Computed values

We ran r2SCAN on the Sc-Hf-Al compound Sc3Hf2Al3 (No. 71) and found that its principal component of the electric field gradient at the hafnium site is -13.9 ×10²¹ V/m², its η of the EFG at Hf is 0.28, its abs(CQ) for Hf is 1132 MHz and its highest-frequency Hf NQR line is 241 MHz.

We ran r2SCAN+U on bismuth zinc manganese oxide (Bi2ZnMnO6) (No. 146) and found that its formation energy is -1.58 eV/atom.

When ZnVAsO6 (P-31c) is calculated with r2SCAN, the bulk modulus is 161 GPa.

When CeNbO4Cl (No. 12) is calculated with r2SCAN, the computed band-gap energy is 1.60 eV.

When CaTiSb(PO4)3 (R3c) is calculated with r2SCAN, the second-order elastic constant C11 is 115 GPa, the second-order elastic constant C12 is 71.3 GPa, the second-order elastic constant C13 is 56.8 GPa, the second-order elastic constant C33 is 161 GPa, the second-order elastic constant C44 is 44.0 GPa and the second-order elastic constant C14 is -9.3 GPa.

When sodium manganese bromide (Na3Mn2Br8) (No. 12) is calculated with HSE06, the largest magnitude of the magnetisation integrated over one Mn-centred atomic sphere is 4.31 μB.

We ran r2SCAN on the Co-Ni compound Co5Ni (No. 65) and found that its ħω_p is 7.07 eV, its rms Fermi velocity ⟨v_F²⟩^(1/2) is 5.01 ×10⁵ m/s, its ρλ is 6.84 ×10⁻¹⁶ Ω m², its smallest principal plasma frequency is 7.04 eV, its largest principal plasma frequency is 7.10 eV and its resistivity × MFP along the best axis is 6.38 ×10⁻¹⁶ Ω m².

When the Fe-Pd-Pt compound FePd3Pt2 (No. 65) is calculated with r2SCAN, the imaginary part of the interband dielectric function at 3 eV is 11 and the imaginary part of the interband dielectric function at 5 eV is 4.8.

When palladium gold antimonide (Pd8AuSb2) (No. 8) is calculated with r2SCAN, the n(Sb 5p) per atom summed over filled states is 3.1 and the barycentre of the filled part of the Sb 5p band referenced to the Fermi energy is -4.61 eV.

When C8H7N3O3 (No. 9) is calculated with r2SCAN+rVV10, the formation energy is -0.09 eV/atom.

When Nd2H2SeS (No. 164) is calculated with r2SCAN, the me* is 0.40 m₀.

We ran r2SCAN+rVV10 on C13H9N3O4Se (P-1) and found that its computed band-gap energy is 2.33 eV.

When YScMgIn (F-43m) is calculated with r2SCAN, the ε1 at 633 nm is -1.4 and the imaginary dielectric function ε2(633 nm) is 20.

We ran r2SCAN+U on Mn2PaF11 (C2/c) and found that its max. atomic-sphere spin moment ms is 3.15 μB and its stabilization energy of the best altermagnetic state over the best competing magnetic state is -8.0 meV per magnetic atom.

When cobalt nickel antimonide (CoNiSb4) (No. 10) is calculated with r2SCAN, the n(Co 3d) per atom summed over filled states is 8.1, the barycentre of the filled part of the Co 3d band referenced to the Fermi energy is -1.70 eV, the n(Ni 3d) per atom summed over filled states is 8.9, the barycentre of the filled part of the Ni 3d band referenced to the Fermi energy is -2.46 eV, the n(Sb 5s) per atom summed over filled states is 1.7 and the barycentre of the filled part of the Sb 5s band referenced to the Fermi energy is -9.39 eV.

When BiCrSe2 (R-3m) is calculated with r2SCAN+rVV10, the average imaginary part of the interband relative permittivity (800–2500 nm) is 4.9.

When vanadium iron boride (VFeB3) (No. 63) is calculated with r2SCAN, the volume-normalised absorption cross-section of a small spherical particle in water over 400–700 nm is 13 μm²/μm³ and the volume-normalised absorption cross-section of a small spherical particle in water over 700–1350 nm is 4.4 μm²/μm³.

We ran r2SCAN+rVV10 on SrZnAsI (No. 166) and found that its average Bader volume per Sr atom is 19.2 Å³, its average Bader volume per Zn atom is 16.2 Å³, its average Bader volume per As atom is 31.9 Å³ and its average Bader volume per I atom is 50.3 Å³.

We ran r2SCAN on the Ba-Cu-Zn compound BaCu8Zn4 (No. 139) and found that its formation energy is 0.00 eV/atom.

We ran r2SCAN on the Sc-Nb-Ru compound Sc4NbRu5 (No. 123) and found that its principal component of the electric field gradient at the niobium site is 0.33 ×10²¹ V/m², its η of the EFG at Nb is 0.00, its abs(CQ) for Nb is 2.53 MHz and its highest-frequency Nb NQR line is 0.422 MHz.

When Hf2AuGa2 (P4/mbm) is calculated with r2SCAN, the orbital-resolved DOS at EF for Hf 5d (eV⁻¹ per Hf atom) is 0.41, the orbital-resolved DOS at EF for Au 5d (eV⁻¹ per Au atom) is 0.090, the orbital-resolved DOS at EF for Ga 4s (eV⁻¹ per Ga atom) is 0.016 and the orbital-resolved DOS at EF for Ga 4p (eV⁻¹ per Ga atom) is 0.11.

We ran r2SCAN shifted to the HSE06 gap on K2UGeO6 (No. 84) and found that its refractive index in the long-wavelength limit is 1.76, its high-frequency dielectric constant is 3.11, its refractive index n (λ = 589 nm) is 1.79, its static electronic birefringence is 0.063, its optical anisotropy Δn (589 nm) is 0.061 and its Abbe coefficient is 36.

When potassium tin fluoride (K2SnF6) (No. 164) is calculated with r2SCAN, the me* is 0.71 m₀.

When barium manganese germanide (BaMn2Ge2) (No. 139) is calculated with r2SCAN + spin-orbit coupling, the magnetic anisotropy constant K is 0.52 MJ/m³ and the magnetic anisotropy ΔE is 0.18 meV per magnetic atom.

When Y3SbAs2 (No. 71) is calculated with r2SCAN+rVV10, the abs(CQ) for As is 12.7 MHz and the highest-frequency As NQR line is 6.42 MHz.

We ran r2SCAN on NaSrP3O9 (No. 2) and found that its average Bader volume per Na atom is 8.5 Å³, its average Bader volume per Sr atom is 16.6 Å³, its average Bader volume per P atom is 2.9 Å³ and its average Bader volume per O atom is 16.7 Å³.

When Y2SiS (No. 141) is calculated with r2SCAN, the V/N is 23.3 A^3/atom.

We ran r2SCAN on the La-Au-Al compound LaAuAl (No. 44) and found that its ħω_p is 2.98 eV, its rms Fermi velocity ⟨v_F²⟩^(1/2) is 4.00 ×10⁵ m/s, its ρλ is 24.3 ×10⁻¹⁶ Ω m², its smallest principal plasma frequency is 2.68 eV, its largest principal plasma frequency is 3.21 eV and its resistivity × MFP along the best axis is 23.3 ×10⁻¹⁶ Ω m².

We ran r2SCAN+U on rubidium yttrium plutonium chloride (RbYPuCl6) (No. 163) and found that its V/N is 35.1 A^3/atom.

When the Rh-Sn-Bi compound Rh3SnBi2 (No. 63) is calculated with r2SCAN, the n(Rh 4d) per atom summed over filled states is 8.5, the barycentre of the filled part of the Rh 4d band referenced to the Fermi energy is -2.44 eV, the n(Sn 5s) per atom summed over filled states is 1.4, the barycentre of the filled part of the Sn 5s band referenced to the Fermi energy is -7.83 eV, the n(Sn 5p) per atom summed over filled states is 2.4 and the barycentre of the filled part of the Sn 5p band referenced to the Fermi energy is -3.34 eV.

We ran r2SCAN on titanium vanadium nitride (TiV2N) (No. 129) and found that its ρλ along the worst axis is 28.0 ×10⁻¹⁶ Ω m².

When the Zr-Au-Zn compound Zr6AuZn5 (No. 71) is calculated with r2SCAN, the imaginary part of the interband dielectric function at 0.5 eV is 55, the imaginary part of the interband dielectric function at 0.75 eV is 46, the imaginary part of the interband dielectric function at 1 eV is 35, the imaginary part of the interband dielectric function at 1.25 eV is 26, the imaginary part of the interband dielectric function at 1.5 eV is 21 and the imaginary part of the interband dielectric function at 2 eV is 23.